r²SCAN, from the optical spectrum gives RbMoO$_3$ (Pm$\bar{3}$m) a plasma energy of the free electrons of 4.95 eV.